A surface Ge atom (bonded to 3 Ge, and to C of the adsorbate; 0.4 Å below the adsorbate-free surface's top heavy atom) beside the adsorbed product of the step AlMe3 → AlMe2* + Me* on bare Ge(100) in the p(2×2) buckled-dimer reconstruction (adsorption density 0.78 nm⁻²) was studied in r²SCAN ΔSCF on r²SCAN+rVV10 geometries (remark: its lab check passed, but had no case like this; a 3p hole stands in for the 3d one; the product may have lower forms), where its Ge 3d5/2 BE (vs. E_vac of the adsorbate-free surface, one-point calibration to experiment) equals 33.85 eV, its XPS chemical shift of Ge 3d5/2 from the substrate component equals 0.05 eV, its Ge 3d5/2 initial-state shift vs. the substrate line equals -0.11 eV and its relaxation contribution to the Ge 3d5/2 chemical shift with respect to the substrate peak equals 0.16 eV.